Crystal  Space group  Case  Functional  Remark  Result
Cl substituting for Ru at the coincidence interface of RuAl(110) with Ti-terminated TiN(111)  -  one solute atom per 1.64 nm², matched at 13:21 surface cells, rotated by 11.3°, TiN strained by 1.7% and -1.2%  PBEsol  the same calculation in r2SCAN missed its lab check; an idealized interface, with no sites tried inside the TiN; the conductor would break within itself first  Rice-Wang change in the work of separation per solute atom (negative if embrittling) (solute on the RuAl fracture surface) -2.95 eV
zirconium(IV) silicate  I4₁/amd, no. 141  vacant O site, charge -1, spin 1/2, about Cs symmetry, nucleus: Zr with 7 O at 2.11 to 2.29 Å, 3.56 Å from the atom with the most spin  HSE06  hardly checked against measurements for such a metal; much of the isotropic part may be the PAW potential's error; the isotropic part is numerically unsure by about 3 MHz; the orbital term is left out, and may be large; the isotropic part lacks core polarization  isotropic ⁹¹Zr hyperfine coupling a 5.21 MHz
incorporated water (one molecule, as H2O or two hydroxyls) in low-density InGaZnO₄ glass (ρ = 4.75 g·cm⁻³)  -  at a site beside a void where it rests at charge 0 as two hydroxyls, with O bonded to In at 2.08 Å, In at 2.10 Å, and O bonded to In at 2.03 Å, Fermi level at the conduction band minimum, against water vapour  DD-PBE0  a learned potential made the glass; not checked against measurements, and a related check on crystals missed; without dispersion; one site in one model  formation energy (charge 0) -1.71 eV
MoO₂I₂_ads → MoO₂I_ads + I_ads on silicon-terminated tetragonal MoSi₂(112)  -  -  harmonic transition-state theory on optB88-vdW//rev-vdW-DF2  the same calculation in rev-vdW-DF2 missed its lab check on barriers; the barrier may be too low, as DFT didn't follow the whole path  log10 of the reaction probability per collision from the gas (300 °C) 0.0
single gas-phase pair of neutral He and Nb atoms  -  zero of energy at infinitely separated atoms, lowest electronic state obtained  scalar-relativistic Hartree-Fock  not checked against measurements  interaction energy (2.2 Å apart) 0.218 eV
gas-phase dissociation GeH2MeCl⁻ → GeHMeCl⁻ + H  -  -  ωB97M-V//ωB97X-D3(BJ)  not checked against measurements; the ion is at best metastable; a dipole-bound anion wouldn't show in this basis  dissociation energy at 0 K 1.32 eV
fluorinated α-Al₂O₃(0001), θ(F) = 15.3 nm⁻²  -  ligand transfer F* + BCl3 → Cl* + BFCl2, which hands Cl to a top Al atom (originally bonded to 3 O and 3 F), 1.37 nm² supercell  RPBE//r2SCAN+rVV10  not checked against measurements  adsorption energy before reaction (negative if bound) 0.18 eV; reaction energy (from the separated reactants to the separated products, in the surface's lowest form found) 0.76 eV
tetragonal germanium(IV) oxide  -  oxygen vacancies, BTE-RTA, T = 300 K, q = +2, n_def = 1e20 cm⁻³, carrier-phonon scattering not included  r2SCAN + T-matrix and Boltzmann transport  this method missed its lab check on dopants that give free carriers; the defect's scattering is probably a little low; a lower structure may have been missed; this charge state may not be the stable one  phonon frequency (below which 50% of the heat is carried) 3.6 THz; phonon mean free path (below which 50% of the heat is carried) 67 nm